## Pb2SSe (space group C2/m), -3% biaxial strain in the (001) plane
DFT-r2SCAN results
energy relative to the unstrained structure: 17.28 meV/atom
average in-plane stress (tensile positive): -3.384 GPa

## SnSi2 (space group I41/amd), -0.75% isotropic strain within the (001) plane
DFT-PBEsol results
minimum optical phonon frequency ω_min at the Γ point (imaginary modes negative): 66.26 cm-1
mean phonon thermal conductivity κph at a temperature of 300 K: 37.72 W/mK
lattice contribution to the thermal conductivity normal to the c axis at 300 K: 42.62 W/mK
c-axis κ_lat at 300 K: 27.93 W/mK
mean κ_lat of the monoisotopic crystal at T = 300 K: 42.16 W/mK

## Al2Ag2STeSe2 (space group C2), -0.5% isotropic strain within the (001) plane
DFT-HSE06 results
computed smallest direct gap: 2.344 eV

## RhTaZr2 (space group P4/mmm), lattice parameters set to Ti2TaRh values
LAK results
mean density of states in a window of roughly ±0.2 eV centred on EF: 0.674 states/eV per atom
Fermi-surface average of vF: 4.643 10⁵ m/s

## SnCoMnTi (space group F-43m)
DFT-r2SCAN results
computed energy band gap: 0.2 eV

## Pb5Si3 (space group Pm)
vdW-DF2 results
remark: doubtful: it includes the strain energy of another functional's geometry
E_f: 0.5 eV atom⁻¹

## Mn2GaB6 (space group R-3m), on the lattice of Al2GaB6
r2SCAN+rVV10 results
mean density of states in a window of roughly ±0.2 eV centred on EF: 0.358 states/eV per atom
spin polarization around the Fermi energy: 22.71 %
largest atomic spin magnetic moment: 3.536 Bohr magnetons

## InRh3Mg2 (space group Cmmm)
MS0 results
mean atomic volume: 15 Å^3/atom

## PdCoSi2 (space group Pmc21)
HISS results
mean density of states in a window of roughly ±0.2 eV centred on EF: 0.121 states/eV per atom

## alpha-AlAsO4
PET-OMat-S (machine-learned potential) results
remark: without LO-TO splitting
maximum zone-center phonon frequency (no LO-TO splitting): 988 cm-1

## SnInHf (space group Cmcm)
HSE12s results
remark: doubtful: the k-mesh, or the interpolation on it, may be too coarse
mean density of states in a window of roughly ±0.2 eV centred on EF: 0.425 states/eV per atom

## LiCu2BiS4 (space group I-42m)
r2SCAN+SOC results
mean atomic volume: 21 Å^3/atom

## ZrVS3Te (space group P3m1)
BLYP+SOC results
net magnetic moment μ: 0.2 Bohr magnetons per atom

## HgPb2Cl4 (space group C2/m)
DFT-PBEsol results
remark: without LO-TO splitting
maximum zone-center phonon frequency (no LO-TO splitting): 190 cm-1

## AlIn3PAs3 (space group R3m), [1-100] axis strained uniaxially by -1.5%
DFT-PBEsol results
minimum optical phonon frequency ω_min at the Γ point (imaginary modes negative): 35.36 cm-1

## Ti3C2Ge (space group P63/mmc), +0.8% isotropic strain within the (0001) plane
DFT-r2SCAN results
cell parameter a: 3.115 Å
length of lattice vector c: 17.72 Å
ρ: 5.356 g/cc
average nearest-neighbour interatomic distance: 2.223 Å
minimum distance from C to its nearest neighbors: 2.095 Å
maximum first-shell C–neighbour separation r_max: 2.207 Å
experiment: unstrained Ti3C2Ge (P63/mmc): a = 3.07, c = 17.76 Å, density 5.55 g/cm³